DFT-r2SCAN gives the (001) Ca2NiPd2 surface [Immm, no. 71] (no spin) an E_vac − E_F of 2.20 eV.
DFT-r2SCAN gives the (310) Ta2Be surface [I4/mcm, no. 140] an E_vac − E_F of 4.18 eV.
DFT-r2SCAN gives the (310) Zr3Al2N surface [P4132, no. 213] an E_vac − E_F of 3.77 eV.
DFT-r2SCAN gives the (212) Ti2Ni2In surface [P42/mnm, no. 136] (no spin) an E_vac − E_F of 4.19 eV.